Simulation summary

| Compound | Space group | Case | Functional | Remark | Result |
|---|---|---|---|---|---|
| Ga2SeS | - | neutral Se-on-Ga antisite defect (Se_Ga) (next to 1 Ga, 1 S and 2 Se) in a sheet, simulation box of 32 atoms | DFT (PBEsol) | - | M_tot per cell 1 Bohr magnetons; largest local magnetic moment (spin contribution) 0.327 Bohr magnetons |
| ilmenite MgTiO3 | - | Y dopant on a Ti site (Y_Ti), substituted fraction x = 1/8 | r²SCAN+rVV10 | - | M_tot per cell 1 Bohr magnetons; largest local magnetic moment (spin contribution) 0.120 Bohr magnetons |
| Mg2Si | Fm-3m | Nb substituting for Mg, 6.25% Nb | DFT (PBEsol) | doubtful | M_tot per cell 0.498 Bohr magnetons; largest local magnetic moment (spin contribution) 0.124 Bohr magnetons |
| In3AlAs4 | No. 8 | neutral In vacancy (V_In) (site 2 of 6), simulation box of 48 atoms | HSE06 hybrid DFT | doubtful | M_tot per cell 1 Bohr magnetons |